Calculated properties

diamond-cubic Ge (Fd-3m, cubic), Cu_Ge center, at the measured lattice, charge -1, spin 1, about C3v symmetry, nucleus: Ge with 1 Cu at 2.31 Å and 3 Ge at 2.45 Å, 2.31 Å from the atom with the most spin by r²SCAN on HSE06 geometries (remark: the ground state is unsure; probably depends on the cell's size; sensitive to the k-mesh; rough, as it's sensitive to the k-mesh; the isotropic part lacks core polarization) → isotropic component of the germanium-73 hyperfine tensor 3.63 MHz, ⁷³Ge dipolar hyperfine constant T (A∥ = a_iso + 2T) 0.08 MHz
theta-Al2O3, (Mg_Al–Ga_Al) defect complex, charge +1, spin 1, on the Al site with 4 O at a mean 1.77 Å and the Al site with 6 O at a mean 1.93 Å, about C1 symmetry by PBEsol on HSE06 geometries → total spin population on the Al atoms -0.02 electrons, total spin population on the Ga atoms 0.00 electrons, total spin population on the Mg atoms -0.01 electrons, total spin population on the O atoms 2.03 electrons
decomposition of CH3CH(CH3)OH* to CH3CH(CH3)O* + H* over Ru(0001) in the presence of coadsorbed cyclopentadienyl (Cp) at 1.9 nm⁻², supercell area of 1.59 nm² by rev-vdW-DF2 (remark: this method missed its lab check on clean surfaces' barriers; the clean surface's cell may differ in width) → difference in gas-referenced transition-state energy between the covered and clean surfaces (covered − clean) 0.06 eV
aqueous Si–N cleavage of the Si(NH2)2(OH)-NH2 cluster model of SiN_x with water as the reactant and NH3 as the promoter, 3 additional explicit water molecules, 1 M etchant, direct pathway without adduct formation by PBE0-D3(BJ)/SMD//B3LYP-D4 (remark: this method missed its lab check; ωB97M-V's Si-N barriers are far below those from measured etch rates) → Gibbs energy of activation at 25 °C taken as the largest increase from the reactants or any preceding minimum 55.4 kJ mol⁻¹, per-bond log10 TST rate (rate in s⁻¹) for 1 M etchant at T = 25 °C 3.1
h-BN (P63/mmc), Be on B's site next to Be on B's site, at the measured lattice, charge -1, spin 1/2, about C2 symmetry, nucleus: N with 2 B at 1.41 Å and 1 Be at 1.56 Å, 2.59 Å from the atom with the most spin, mean of 2 alike by PBEsol on HSE06 geometries → ¹⁴N isotropic hyperfine coupling constant 6.34 MHz, nitrogen-14 anisotropic hyperfine parameter (A∥ − a)/2 4.05 MHz, ¹⁴N nuclear quadrupole coupling constant -1.78 MHz, N↑ − N↓ in the atom's Voronoi cell 0.072 electrons
freestanding (101)-oriented tetragonal HfO2 (P42/nmc) thin film with a thickness of 5 cation layers, top and bottom surfaces each with 4 additional O bonded as peroxide per 45 Å² in-plane cell, indices in the 3.6 × 3.6 × 5.2 Å basis by r²SCAN+rVV10 (remark: not checked against measurements; it may have no barrier to the lower form; only metastable) → average nearest-neighbour bond length in cation plane 1 counted inwards from the surface (mean of upper and lower faces) 2.141 angstrom, average nearest-neighbour bond length in cation plane 2 counted inwards from the surface (mean of upper and lower faces) 2.142 angstrom, average nearest-neighbour bond length in cation plane 3 counted inwards from the surface (mean of upper and lower faces) 2.145 angstrom
OH-terminated α-cristobalite SiO2(101) bearing 4.9 single Si–OH groups per square nanometer, C atom (bonded to H, O and 2 C) of intact adsorbed InMe2(OiPr), coverage 0.61 × 10¹⁴ cm⁻² by PBEsol ΔSCF on r²SCAN+rVV10 geometries (remark: its lab check passed, but had no case like this; at best metastable, as a reacted form is lower) → E_B(C 1s) (adsorbate-free surface E_vac = 0, calibrated to one experimental line) 291.83 eV
otherwise clean 2×1-reconstructed Si(001) surface, reaction SnCl3* → SnCl2* + Cl* (decomposition of an adsorbed fragment; the group's Cl moves to a surface Si atom that is three or more bonds from its site, and its Sn atom bonds to a surface Si atom that is three or more bonds from its site) at neighbouring atoms of two dimers in one row (Si-SnCl3 and Si-Cl), cell area 2.36 nm² by r²SCAN+rVV10 (remark: a state with two lone dangling bonds may have a lower, spin-polarized form; the surface rearranged as it relaxed) → Cl–Si interatomic distance for the new bond in the product structure 2.08 angstrom, Sn–Si interatomic distance for the new bond in the product structure 2.96 angstrom